Calculations on a freestanding Hf0.5Zr0.5O2 membrane with (001) faces and 6 cation layers, derived from the polar oIII polymorph (Pca2_1) (P ∥ c, alternating Hf/Zr planes, 1 H2O(ads) per face and 1 H⁺ moved (P+ face → P− face) per 26 Å²) with r2SCAN+rVV10 (remark: not checked against measurements) yield a polar displacement at the film center normalized to the bulk value (along the bulk polar direction) of 109 %, an in-plane cation–anion polar displacement magnitude δ_∥ at the film center of 0.012 Å and a polar cation shift u_⊥ w.r.t. anions (film center, toward the + face) of 0.315 Å. Calculations on a freestanding ZrO2 membrane with (011) faces and 6 cation layers, derived from the polar oIII polymorph (Pca2_1) (spontaneous polarization along c, (1×2) supercell, 1 O²⁻/76 Å² shifted from the − face to the + face) with r2SCAN+rVV10 (remark: not checked against measurements) yield a polar displacement at the film center normalized to the bulk value (along the bulk polar direction) of 104 %, an in-plane cation–anion polar displacement magnitude δ_∥ at the film center of 0.208 Å and a polar cation shift u_⊥ w.r.t. anions (film center, toward the + face) of 0.217 Å. Calculations on a freestanding HfO2 membrane with (111) faces and 5 cation layers, derived from the polar oIII polymorph (Pca2_1) (2 adsorbed H2O per face in a 45 Å² cell, negative face given 1 H⁺ taken from the positive face, polar direction c) with r2SCAN+rVV10 (remark: not checked against measurements) yield a polar displacement at the film center normalized to the bulk value (along the bulk polar direction) of 103 %, an in-plane cation–anion polar displacement magnitude δ_∥ at the film center of 0.236 Å and a polar cation shift u_⊥ w.r.t. anions (film center, toward the + face) of 0.180 Å.